First-principles data

clean tungsten (110) surface, MoCl5 adsorbed on a full inhibitor layer of trimethylamine (bound by NMe3 → C3H8N* + ½ H2; 3.4 per nm²), less one molecule per cell,, 1.48 nm² cell, gas at 10 Pa | transition-state theory on r²SCAN+rVV10 (remark: not checked against measurements; with estimated vibrations) | base-10 logarithm of the equilibrium fractional coverage of the intact adsorbate at 400 °C, without reactions: 0.0
gas-phase dissociative ionization e⁻ + guan → (CH3)2NC(N)NCH(CH3)2 + iPr⁺ + 2 e⁻, parent molecule: the neutral radical of the N,N'-diisopropyl-2-dimethylamidoguanidinato ligand | r²SCAN-D4//ωB97X-D3(BJ) (remark: not checked against measurements) | thermodynamic threshold energy at 0 K: 10.16 eV
pristine C54 TiSi2(001), surface Ti atom (bonded to 8 Si, and to N of the adsorbate; 0.1 Å below the adsorbate-free surface's top heavy atom) beside reacted NO (split into N (on Si and Ti) and O (on Si and Ti)), coverage 0.64 per nm² | r²SCAN+rVV10 (remark: the thin slab distorts; the surface is metastable, as it has a lower form; other products may be lower) | smallest bond length d(Ti–Si): 2.49 Å | Ti-Si bond length (max): 2.82 Å | Ti–N bond length to the adsorbate: 2.46 Å
dissociation step *Al(CH3)Br → *AlBr + *CH3 on the (110) facet of Mo | r²SCAN+rVV10//rev-vdW-DF2 (remark: this method puts whole depositions too far uphill; a bond is so stretched that an adsorbate may be little more than its pieces) | energy change of the surface reaction, each species adsorbed on its own: 0.09 eV